Calculated properties

Formula; Space group; System; Theory; Remark; Result
CuAu-I ordered InGaAs2; P-4m2; Te on As's site next to a vacancy of In, an ordered alloy; HSE; v_In can rearrange into a lower defect; "complex binding energy for Te_As¹⁺ + Vac_In¹⁻ → (Te_As–Vac_In)⁰ (positive if bound) 0.85 eV; complex binding energy for Te_As¹⁺ + Vac_In²⁻ → (Te_As–Vac_In)¹⁻ (positive if bound) 1.10 eV; complex binding energy for Te_As¹⁺ + Vac_In²⁻ + e⁻ → (Te_As–Vac_In)²⁻ (positive if bound) 1.28 eV"
monoclinic HfO2; P21/c; lutetium–tin complex (Lu_Hf–Sn_Hf); PBE0; -; "complex binding energy for Lu_Hf¹⁺ + Sn_Hf⁰ → (Lu_Hf–Sn_Hf)¹⁺ (positive if bound) 0.17 eV; complex binding energy for Lu_Hf⁰ + Sn_Hf⁰ → (Lu_Hf–Sn_Hf)⁰ (positive if bound) 0.14 eV; complex binding energy for Lu_Hf¹⁻ + Sn_Hf⁰ → (Lu_Hf–Sn_Hf)¹⁻ (positive if bound) 0.06 eV; complex binding energy for Lu_Hf¹⁻ + Sn_Hf²⁻ → (Lu_Hf–Sn_Hf)³⁻ (positive if bound) -0.34 eV"
4H-SiC; -; carbon–nitrogen complex (C_Si–N_i); r²SCAN; "C_Si–N_i(0) can rearrange into a lower defect; C_Si–N_i can rearrange into a lower defect; N_i can rearrange into a lower defect"; complex binding energy for C_Si⁰ + N_i⁰ → (C_Si–N_i)⁰ (positive if bound) 1.85 eV
wurtzite ZnO; P63mc; Al on Zn's site next to In on Zn's site; r²SCAN; -; complex binding energy for Al_Zn¹⁺ + In_Zn¹⁺ → (Al_Zn–In_Zn)²⁺ (positive if bound) -0.46 eV
InGaZnO4; P2/m; aluminum–zinc complex (Al_Ga–Zn_Ga), alloy with ordered site occupancy; HSE; -; "complex binding energy for Al_Ga⁰ + Zn_Ga⁰ → (Al_Ga–Zn_Ga)⁰ (positive if bound) 0.12 eV; complex binding energy for Al_Ga⁰ + Zn_Ga¹⁻ → (Al_Ga–Zn_Ga)¹⁻ (positive if bound) 0.04 eV"
ordered Hf0.5Zr0.5O2; Pc; vacancy–hydrogen complex (Vac_Zr–H_i), alloy with ordered site occupancy; HSE; "the host may rearrange around v_Zr–H_i(0); the host may rearrange around v_Zr(-1); v_Zr can rearrange into a lower defect"; complex binding energy for Vac_Zr¹⁻ + H_i¹⁺ → (Vac_Zr–H_i)⁰ (positive if bound) 1.54 eV
monoclinic ZrO2; P21/c; calcium–gallium complex (Ca_Zr–Ga_Zr); PBE0; -; complex binding energy for Ca_Zr²⁻ + Ga_Zr¹⁻ → (Ca_Zr–Ga_Zr)³⁻ (positive if bound) -0.06 eV
sapphire (Al2O3); -; carbon–vacancy complex (C_Al–Vac_O); PBE0; "C_Al–v_O(-2) can rearrange into a lower defect; C_Al–v_O can rearrange into a lower defect; the host may rearrange around C_Al(-2)"; complex binding energy for C_Al²⁻ + Vac_O⁰ → (C_Al–Vac_O)²⁻ (positive if bound) 2.14 eV